formula, system, method, remark, result
AlN(0001) with NH2 (θ = 3/4) and NH3 (θ = 1/4) coadsorbed on separate top-layer Al atoms, "surface N atom (bonded to 2 H and Al, and to Zr of the adsorbate; accepting an H bond from N, donating an H bond to Cl, donating an H bond to N; level with the adsorbate-free surface's top heavy atom; one of 3 alike) beside intact adsorbed ZrCl4, coverage 1.00 per nm²", r2SCAN ΔSCF on r2SCAN+rVV10 geometries, "its lab check passed, but had no case like this; the slab has an unscreened polarization field", final-state (screening) part of the N 1s shift (relative to the substrate's own line) 0.67 eV
Si4O5N2/Si(001) stack, N atom (bonded to 4 Si at 1.79 to 2.02 Å; 5.9 Å from the defect's centre; 1.7 Å into the amorphous Si4O5N2 from the interface) at a Si vacancy (charge 0; 1.8 Å into the Si from the interface) in a stack, PBEsol ΔSCF on HSE06 geometries, atoms' shifts narrowly missed their lab check; one small model of the interface; atoms move off their sites, final-state (screening) part of the N 1s shift (relative to the mean line inside the amorphous Si4O5N2 without the defect) -0.79 eV
Al0.25Ga0.75N capped with Si3N4 on its polar surfaces, "N atom (bonded to 1 Si at 1.84 Å, 1 Al at 1.91 Å and 2 Ga at 1.98 to 2.06 Å; 5.1 Å from the defect's centre; 0.7 Å into the Al0.25Ga0.75N from the interface at the N face (000-1) of Al0.25Ga0.75N) at an N vacancy (charge +2; spin moment 1 μB; 1.8 Å into the amorphous Si3N4 from the interface at the N face (000-1) of Al0.25Ga0.75N) in a stack", PBEsol ΔSCF on HSE06 geometries, atoms' shifts narrowly missed their lab check; one small model of the interface, final-state (screening) part of the N 1s shift (relative to the mean line inside the Al0.25Ga0.75N without the defect) 0.03 eV